{"compound": "Al5 Mo1", "space_group": "#167", "system": "Al excess of 0.2 at.%", "method": "r2SCAN + transition-state theory with r2SCAN vibrations", "remark": "this method missed its lab check on diffusion in compounds; uses lower magnetic states in which it wasn't relaxed; a lower path may exist", "Arrhenius activation energy of the basal-plane mass-transport diffusion coefficient of Mo (not the tracer coefficient) at 300 °C [eV]": 4.25, "base-10 logarithm of the in-plane (basal) diffusion coefficient of Mo for net transport rather than tracer motion, in cm²/s, at 100 °C": -60.3, "base-10 logarithm of the in-plane (basal) diffusion coefficient of Mo for net transport rather than tracer motion, in cm²/s, at 300 °C": -40.2, "base-10 logarithm of the in-plane (basal) diffusion coefficient of Mo for net transport rather than tracer motion, in cm²/s, at 400 °C": -34.7, "frequency factor D_0 for net molybdenum transport perpendicular to the c axis (not tracer diffusion) [cm²/s]": 0.001, "basal-plane activation volume ΔV* of the net-transport diffusion coefficient of Mo (not the tracer coefficient) [atomic volumes]": 1.15}
{"compound": "Mo5 Si3", "space_group": "#140", "system": "Si excess of 0.2 at.%", "method": "r2SCAN + transition-state theory with r2SCAN vibrations", "remark": "this method missed its lab check on diffusion in compounds; a lower path may exist", "local Arrhenius slope −k_B ∂ln D/∂(1/T) at 300 °C for net-transport, non-tracer D of Mo along c [eV]": 2.60, "base-10 logarithm of the net-transport diffusion coefficient of molybdenum along [001], as distinct from its tracer value, in cm²/s at 100 °C": -38.1, "base-10 logarithm of the net-transport diffusion coefficient of molybdenum along [001], as distinct from its tracer value, in cm²/s at 300 °C": -25.9, "base-10 logarithm of the net-transport diffusion coefficient of molybdenum along [001], as distinct from its tracer value, in cm²/s at 400 °C": -22.5, "D_0 of Mo for net transport (not tracer), ∥ c [cm²/s]": 0.001, "activation volume of the non-tracer, net-transport diffusivity of Mo in the [001] direction [atomic volumes]": 0.53}
{"compound": "Mo3 Si1", "space_group": "#223", "system": "Mo excess of 0.2 at.%", "method": "r2SCAN + transition-state theory with r2SCAN vibrations", "remark": "this method missed its lab check on diffusion in compounds; a lower path may exist", "activation energy for net-transport (not tracer) diffusion of Mo at 300 °C [eV]": 3.92, "log10 of the mass-transport (non-tracer) diffusion coefficient of Mo in cm²/s at 100 °C": -53.6, "log10 of the mass-transport (non-tracer) diffusion coefficient of Mo in cm²/s at 300 °C": -35.1, "log10 of the mass-transport (non-tracer) diffusion coefficient of Mo in cm²/s at 400 °C": -29.9, "D_0 of Mo for net transport (not tracer diffusion) [cm²/s]": 0.3, "activation volume for net-transport (non-tracer) diffusion of Mo [atomic volumes]": 0.65}
{"compound": "Al8 Mo3", "space_group": "#12", "system": "Mo-rich by 0.2 at.%, β = 101°", "method": "RPBE + transition-state theory with r2SCAN vibrations", "remark": "the same calculation in r2SCAN missed its lab check on diffusion in compounds; a lower path may exist", "diffusion activation energy Q of Mo along [010] for net transport, not tracer diffusion, at 300 °C [eV]": 2.05, "log10 of the mass-transport (non-tracer) diffusion coefficient of Mo along the b axis in cm²/s at 100 °C": -33.2, "log10 of the mass-transport (non-tracer) diffusion coefficient of Mo along the b axis in cm²/s at 300 °C": -23.5, "log10 of the mass-transport (non-tracer) diffusion coefficient of Mo along the b axis in cm²/s at 400 °C": -20.8}